Simulation summary

TiNbCrMn (F-43m)
functional: DFT (r2SCAN)
log moment slope with log volume: 3.79
hydrostatic bulk modulus: 153 GPa

Ti-V-Ru compound TiVRu₂ (P4/mmm)
functional: DFT (r2SCAN)
magnetisation: 0.14 T
spin polarisation at Fermi level: 65 %

potassium telluride K₂Te (Fm3̄m)
functional: r2SCAN+rVV10
formation energy: -1.21 eV per atom

Pa2Br8F (Immm)
functional: r2SCAN+rVV10
electrons per atom (filled shells, Pa 6d): 1.8
band centre from the Fermi level (filled shells, Pa 6d): -3.92 eV
electrons per atom (filled shells, Pa 5f): 1.7
band centre from the Fermi level (filled shells, Pa 5f): -2.06 eV
electrons per atom (filled shells, Br 4p): 5.2
band centre from the Fermi level (filled shells, Br 4p): -3.04 eV

La-Pd-In compound La₂Pd₆In (P3̄m1)
functional: DFT (r2SCAN)
formation energy: -0.79 eV per atom

Ti5Ir3 (P4/mmm)
functional: DFT (r2SCAN)
colour CIELAB (L*): 80
colour CIELAB (a*): -2
colour CIELAB (b*): 4
colour CIELAB (C*): 4

hafnium vanadium oxide HfVO₄ (C2/m)
functional: hybrid DFT (HSE06)
calculated least direct gap: 3.09 eV
calculated band gap with spin-orbit coupling: 3.04 eV

C₁₁H₉F₂N₅OS (P1̄)
functional: r2SCAN+rVV10
electrons per atom (filled shells, C 2p): 2.5
band centre from the valence band top (filled shells, C 2p): -5.54 eV
electrons per atom (filled shells, H 1s): 0.6
band centre from the valence band top (filled shells, H 1s): -6.27 eV
electrons per atom (filled shells, O 2p): 4.6
band centre from the valence band top (filled shells, O 2p): -4.18 eV